First-principles data

the gas-phase reaction of Ru(CH2CHCH2)2 with CH4 giving the oxidative-addition product RuH(CH2CHCH2)2(CH3) was studied in r²SCAN-D4//ωB97X-D3(BJ) (remark: the same calculation in ωB97M-V missed its lab check on activation energies), where its transition-state enthalpy at 298 K (relative to the separated reactants, singlet path, step 2 of 2) equals 9.4 kJ/mol. Pt replacing Ti in titanium disilicide (TiSi2) in Cmcm was studied in DFT (r2SCAN) (remark: not checked against measurements), where its solution energy (against bulk Pt and bulk Ti) equals 2.74 eV.